DFT results

Calculations on Cu4Pd5(101) (#139) (film 10.1 angstroms in thickness) with MEAM (force field) yield a surface energy of 1.50 J/m2. Calculations on PdPt2Zn3Zr3 (#157) with r2SCAN yield a lattice constant a of 7.179 Å and a lattice constant c of 3.497 Å.